Simulation summary

Crystal; Case; Theory; Remark; Adsorption energy (negative if bound) [eV]
Al(NMe2)3 adsorbed on amorphous SiO2 with 4.1 OH per nm²; intact molecule, surface coverage 0.69 nm^-2; HSE06-D3//r2SCAN+rVV10; "the same calculation in r2SCAN+rVV10 missed its lab check; one small patch, and a learned potential made the glass; counts from the monomer, though the vapour can be largely dimers; the surface is metastable, as it has a lower form; at best metastable, as a reacted form is lower in r2SCAN+rVV10"; -1.49